Calculated properties

Task: estimate the PBE0-D3(BJ)//ωB97X-D3(BJ) result for the gas-phase dissociative ionization e⁻ + W(NH2) → W⁺ + NH2 + 2 e⁻ (remark: not checked against measurements; a ground state's spin is unsure).
Answer: 0 K thermochemical threshold energy 11.28 eV

Q: What does RPBE//rev-vdW-DF2 give for Si3H8/C54-TiSi2(111) (Si termination, Br precoverage 8.8 nm⁻²) (supercell area of 1.36 nm²) (remark: the same calculation in rev-vdW-DF2 missed its lab check on clean surfaces; the surface itself rearranges; the layer rearranges into a lower form than its reference; it may split as it lands; the search may have missed a lower arrangement of the layer; may include a further rebuilding of the surface; the layer is metastable)?
A: The chemisorption or physisorption energy (negative if bound) is 0.18 eV.

Task: estimate the ωB97M-V//PBE0-D3(BJ) result for the gas-phase reaction IrCp(CO)(CNMe) → IrCp(CO) + CNMe (CNMe: methyl isocyanide) (remark: not checked against measurements; a ground state's spin is unsure).
Answer: bond dissociation enthalpy at 298 K 270.7 kJ/mol, reaction free energy at 298 K and 1 bar 223 kJ/mol, reaction free energy at 500 K and 1 bar 188 kJ/mol and reaction free energy at 700 K and 1 bar 153 kJ/mol

Q: What does ωB97M-V/SMD//B3LYP-D4 give for the aqueous cleavage of the Si-O bond of Si(NH2)2(OH)-OSiH3 (a cluster model of silicon oxynitride) by HF (3 further explicit waters, etchant at 1 mol/L, associative path) (remark: this method missed its lab check)?
A: The complexation free energy at 25 °C (reactant complex minus separated reactants) is -1.1 kJ/mol, the activation free energy from the separated reactants to the first transition state (Si–O bond formation) at 25 °C is 25.8 kJ/mol, the ΔG for forming the first intermediate, an adduct, from the separate reactants at 25 °C is 0.2 kJ/mol, the ΔG‡ of TS2 (2 H transfers) measured from the separated reactants at 25 °C is 14.4 kJ/mol, the ΔG(separated reactants → adduct Int2) at 25 °C is -3.4 kJ/mol and the relative free energy of TS3 (3 H transfers, 25 °C, isolated reactants = 0) is 13.9 kJ/mol.

Q: What does r2SCAN give for a Ga atom (bonded to 4 O; 3.94 Å from the defect) at an O vacancy holding two H (charge 0; as two H on metals; the missing O was bonded to 1 Ga and 3 Zn; nearest metals Ga at 1.9 Å, Zn at 2.0 Å, Zn at 2.0 Å, Zn at 2.3 Å and Ga at 3.4 Å) in amorphous InGaZnO_x (In/Ga/Zn molar ratio 1/3/6) (remark: such values missed their lab check; a learned potential made the glass)?
A: The ⁷¹Ga NMR quadrupolar coupling parameter C_Q is 17.5 MHz and the asymmetry ηQ of the quadrupole coupling tensor is 0.70.

Q: What does r2SCAN+rVV10 give for methoxo(methyl)bis(methylcyclopentadienyl)hafnium adsorbed on a full inhibitor layer of butanal (bound by butanal → C4H7O* + ½ H2; 3.8 per nm²), less one molecule per cell, on Ru (0001), bare (surface cell area 1.57 nm²)?
A: The shortest carbon–ruthenium distance, from the molecule to the surface is 2.64 Å, the precursor Hf height relative to the top of the undisturbed layer (highest heavy atom) is 0.5 Å and the net Bader charge on the adsorbed molecule is 0.11 e.

Q: What does B3LYP-D4/C-PCM give for the second transition state in the aqueous cleavage of the Si-C bond of Si(OH)3-CH2SiH3 (a cluster model of SiC or SiCO) by OH⁻ (6 further explicit waters, etchant at 1 mol/L, associative path; at this point: Si-C breaks and H transfer)?
A: The Si–C distance to the leaving group is 2.817 Å and the imaginary-mode frequency νi (magnitude) is 226 cm-1.

Task: estimate the HSE06 on r2SCAN geometries result for an O atom (neighbours Ga at 1.84 Å (which has 4 O), Zn at 1.85 Å (4 O), Zn at 1.96 Å (4 O); H at 2.24 Å; 2.24 Å from the defect) at interstitial H (charge 0; as H on metal; nearest metals Zn at 1.7 Å, Zn at 1.7 Å, Ga at 3.0 Å, Zn at 3.3 Å and In at 3.4 Å) in amorphous InGaZnO4 of low density (5.53 g/cm³) (remark: a learned potential made the glass; the structure isn't a minimum in HSE06; this form is never the stable one in HSE06).
Answer: atomic s spin population ρs in the PAW sphere 0.008 electrons and np↑ − np↓ within the atomic PAW sphere 0.130 electrons

Task: estimate the r2SCAN result for silicon impurity atoms dissolved in Ti2N (No. 136) (chemical-potential range limited by precipitation of the pure elements or by vacancies forming spontaneously, without other compounds as competing phases) (remark: not checked against measurements; a lower, disordered structure isn't counted; this route is in doubt).
Answer: equilibrium activation energy for diffusion by the interstitial mechanism, relative to its most stable site (Ti-rich limit) 2.30 eV and equilibrium activation energy for diffusion by the interstitial mechanism, relative to its most stable site (N-rich limit) 2.21 eV

Q: What does r2SCAN on r2SCAN+rVV10 geometries give for a slab model of the orthorhombic Pca21 Hf0.5Zr0.5O2 (011) surface (free-standing, 8 cation layers) (spontaneous polarization along c, Hf and Zr on alternating atomic planes, 1 × 2 lateral cell, positive face gains and negative face loses 1 O²⁻ per 75 Å²) (remark: not checked against measurements)?
A: The E_surf (mean of both faces) is 1.65 J m⁻², the relative energy with the bulk monoclinic (P21/c) phase set to zero is 537.6 meV per cation, the energy of the parent bulk crystal relative to the bulk monoclinic (P21/c) phase is 54.6 meV per cation and the vacuum level of the positively polarized surface relative to the negatively polarized surface is -0.17 eV.

Task: estimate the transition-state theory on r2SCAN+rVV10 result for the reaction [C4H9O3P]H* + HfCp(NMe2)3 → [C4H9O3P]Hf(C5H5)(NMe2)2* + HNMe2 (HfCp(NMe2)3 = (cyclopentadienyl)tris(dimethylamido)hafnium) at a full inhibitor layer of butylphosphonic acid (bound by BuPO3H2 → PC4H10O3* + ½ H2; 5.4 per nm²), less one molecule per cell, on bare Cu(111) (1.48 nm² cell, gas at 10 Pa) (remark: not checked against measurements; the reference layer relaxed to a lower form; the separated products may be too high; with estimated vibrations).
Answer: −kB d ln k_des/d(1/T) of the gaseous product at 250 °C 0.17 eV, log10 of the prefactor of desorption of the gaseous product in s⁻¹ at 250 °C 14.6 and log10 of the rate coefficient for desorption of the gaseous product in s⁻¹ at 250 °C 12.9

Q: What does r2SCAN+rVV10 give for (CN)_Se in free-standing monolayer 2H-WSe2 (remark: not checked against measurements)?
A: The formation energy when neutral (from graphite, N2 gas and solid Se) is 3.22 eV.

Task: estimate the r2SCAN result for polar orthorhombic (Pca21) Hf0.5Zr0.5O2 with Be on 3.12% of the cation sites and compensating vacancies on 1.56% of the O sites ((001) film at -2% biaxial strain, one quasi-random Zr16Hf15BeO63 cell) (remark: not checked against measurements).
Answer: average low-frequency dielectric constant at constant strain 21.8, clamped out-of-plane dielectric constant of the film (static) 24.2, average high-frequency dielectric constant ε∞ 4.80, εa at fixed strain (static, long axis) 18.7, b-axis static k value at fixed strain 22.6 and low-frequency dielectric constant along [001], the polar axis, at constant strain 24.2

Q: What does PBE0-D3(BJ)//ωB97X-D3(BJ) give for the gas-phase dissociation WH → W + H (remark: not checked against measurements; a ground state's spin is unsure)?
A: The bond dissociation energy at 0 K is 2.75 eV.

Task: estimate the r2SCAN+rVV10//rev-vdW-DF2 result for the reaction Ta(CH3O)5(g) + 3 Al(CH3)3(g) → Al3Ta(s) + 3/2 CH3OH(g) + 7/2 CO(g) + 9 CH4(g) (remark: this method missed its lab check, putting depositions too far uphill).
Answer: ΔE_rxn (electronic) 2.25 eV, free energy of reaction, ΔGr, at 200 °C and a partial pressure of 1 bar for each gas -3.50 eV, free energy of reaction, ΔGr, at 300 °C and a partial pressure of 1 bar for each gas -4.60 eV and free energy of reaction, ΔGr, at 400 °C and a partial pressure of 1 bar for each gas -5.68 eV

Q: What does optB88-vdW//rev-vdW-DF2 give for the reaction CH3CH2CH2* → CH3CH2CH* + H* on Ni/Si-terminated NiSi(010) (axes b < a < c) (remark: the same calculation in rev-vdW-DF2 missed its lab check)?
A: The activation barrier relative to the adsorbed reactant is 1.32 eV.

Task: estimate the ωB97X-D3(BJ) result for the product complex of the gas-phase reaction Ru(C2H5)Cp(CO)2 + Si(O)(OSiH3)3 → Ru(C2H4)Cp(CO)2 + Si(OH)(OSiH3)3 (doublet; second reactant: a molecular model of a non-bridging oxygen, which is an Si-O radical; surface modeled: silica).
Answer: S_rel (298 K, 1 bar, separated reactants as zero) -205.4 J/(mol K), Σq_Hirshfeld (atoms of reactant 1) 0.23 e and excess of spin-up over spin-down electrons on the first reactant's atoms 0.97

Q: What does r2SCAN+rVV10 give for ethanethiol adsorbed on SiOCH, modeled as methylated amorphous SiO2 with 2.8 Si-CH3 and 1.4 OH per nm² (surface cell area 1.45 nm²) (remark: not checked against measurements; one patch of a glass that a learned potential made; the slab may have a lower form)?
A: The molecular adsorption energy, E(surface + molecule) − E(surface) − E(molecule) is -0.62 eV.

Q: What does transition-state theory on rev-vdW-DF2//r2SCAN+rVV10 give for the reaction [C4H9S]* + Hf(NMe2)4 → NMe2* + [C4H9S]Hf(NMe2)3 (Hf(NMe2)4 = tetrakis(dimethylamido)hafnium) at a full inhibitor layer of butanethiol (bound by BuSH + OH* → C4H9S* + H2O; 3.3 per nm²) on amorphous HfO2 with 6.7 OH/nm² (lateral cell area 1.19 nm², under 10 Pa of gas) (remark: not checked against measurements; from a constrained structure, not a true saddle; one patch of a glass that a learned potential made; with estimated vibrations)?
A: The log10(net TOF / s⁻¹) at 150 °C, without competing reactions is -14.1, the log10(net TOF / s⁻¹) at 250 °C, without competing reactions is -12.9 and the log10(net TOF / s⁻¹) at 350 °C, without competing reactions is -12.0.

Task: estimate the transition-state theory on r2SCAN+rVV10 result for the reaction MoO2Cl2 → MoO2Cl* + Cl* at a full inhibitor layer of acetylacetone (enol) (bound by Hacac → C5H7O2* + ½ H2; 3.4 per nm²) on bare TiN(100) slab (lateral cell area 1.78 nm², under 10 Pa of gas) (remark: not checked against measurements; the adsorbed precursor is ionized, so this holds only at about one per cell; the product can fall back, so it assumes a further step that takes 1 s; with estimated vibrations).
Answer: log10(net TOF / s⁻¹) at 250 °C, without competing reactions -4.8, log10(net TOF / s⁻¹) at 400 °C, without competing reactions -6.8 and log10(net TOF / s⁻¹) at 550 °C, without competing reactions -8.1

Q: What does r2SCAN+rVV10 give for a slab model of the orthorhombic Pca21 ZrO2 (110) surface (free-standing, 8 cation layers) (uncapped slab with 2×1 periodicity, polar axis ∥ c) (remark: not checked against measurements; the k-mesh can miss a band edge)?
A: The energy from the valence band maximum to the vacuum level (average of both surfaces) is 5.83 eV, the electron affinity χ (two-surface average) is 1.85 eV and the calculated energy gap (counting any surface states) is 3.98 eV.

Task: estimate the unimolecular rate theory on r2SCAN-D4//PBE0-D3(BJ) result for gaseous CuI (10 Pa diluted in 100 Pa N2) (remark: the same calculation in ωB97M-V missed its lab check on main-group rates; the vapour is mostly oligomers, which may decompose faster; faster routes may be missing).
Answer: log10(k_max / s⁻¹) for total one-step unimolecular decomposition via monomers at 100 °C, with k_max an upper bound -50.1, log10(k_max / s⁻¹) for total one-step unimolecular decomposition via monomers at 200 °C, with k_max an upper bound -36.4, log10(k_max / s⁻¹) for total one-step unimolecular decomposition via monomers at 300 °C, with k_max an upper bound -27.5 and log10(k_max / s⁻¹) for total one-step unimolecular decomposition via monomers at 400 °C, with k_max an upper bound -21.3

Task: estimate the PBEsol ΔSCF on r2SCAN+rVV10 geometries result for a C atom (bonded to O, and to Ir of the surface) of intact adsorbed CO on bare (111)-oriented iridium surface (θ = 0.98 nm⁻²) (remark: not checked against measurements).
Answer: C 1s CLS vs. O-bonded C in gas-phase CO (WF of the adsorbate-free surface added) -4.61 eV

Task: estimate the binary-encounter-Bethe (BEB) theory on Hartree-Fock orbitals with an ωB97M-V threshold result for gaseous SnMe2(OH) (name: hydroxodimethyltin) (remark: not checked against measurements).
Answer: ⟨σ_ion v⟩ for Maxwellian electrons at kT_e = 2 eV 5.3e-16 m³/s, ⟨σ_ion v⟩ for Maxwellian electrons at kT_e = 3 eV 3.2e-15 m³/s, ⟨σ_ion v⟩ for Maxwellian electrons at kT_e = 5 eV 1.8e-14 m³/s and ⟨σ_ion v⟩ for Maxwellian electrons at kT_e = 10 eV 8.4e-14 m³/s